| Crystal | System | Functional | Remark | Log10 of the equilibrium fractional coverage by the intact molecule, ignoring reactions (250 °C) |
|---|---|---|---|---|
| non-crystalline SiO<sub>2</sub> with 4.1 surface OH groups per square nanometer | tricarbonyl(trimethylenemethane)ruthenium adsorbed on a full inhibitor layer of tris(dimethylamino)(methyl)silane (bound by SiMe(NMe2)3 + H* → SiC5H15N2* + C2H7N; 1.4 per nm²), less one molecule per cell,, 1.45 nm² surface unit cell, gas-phase pressure of 10 Pa | transition-state theory on HSE06-D3(BJ)//r2SCAN+rVV10 | not checked against measurements; one patch of a glass that a learned potential made; the slab has a lower form; with estimated vibrations | -6.3 |